hydroxyl-covered monoclinic HfO2(-111) with OH densities of 2.3 nm⁻² (terminal) and 2.3 nm⁻² (bridging), Ti atom (bonded to 4 F, and to 2 O of the surface) of intact adsorbed TiF4, coverage 0.76 per nm²
functional: r2SCAN+rVV10
shortest Ti–F bond length: 1.78 angstrom
longest Ti–F bond length: 1.96 angstrom
length of the shortest bond from titanium to surface oxygen: 2.00 angstrom
d_max(Ti–O) to the surface: 2.03 angstrom
vertical distance above the highest heavy atom of the adsorbate-free surface: 0.7 angstrom